Calculated properties

tetragonal Ca1 Pt1 Rh1 Y1 (P4mm) by r2SCAN => shortest Y–Rh bond length 2.90 Å, shortest Y–Pt bond length 2.94 Å, shortest Ca–Rh bond length 3.05 Å
triclinic C9H4Cl3IO (P-1) by r²SCAN+rVV10 => shortest C–H bond length 1.08 Å, nearest-neighbour spacing d(C–C) 1.21 Å, shortest C–O bond length 1.35 Å, shortest C–Cl bond length 1.72 Å, shortest C–I bond length 1.98 Å
TiMnGa2 (P4/mmm) by r2SCAN => shortest Mn–Ga bond length 2.76 Å, shortest Ti–Ga bond length 2.76 Å
orthorhombic Al1 Cr1 Hf1 (Imma) by r2SCAN => nearest-neighbour spacing d(Cr–Cr) 2.59 Å, shortest Cr–Al bond length 2.62 Å, shortest Hf–Cr bond length 3.04 Å